According to r2SCAN and HSE06, rhombohedral Al2 Co1 Cr3 S8 (R3m) has a low-frequency dielectric constant of 11.7.
According to r2SCAN+U and HSE06, triclinic B2 Fe1 O4 (P-1) has a low-frequency dielectric constant of 9.1.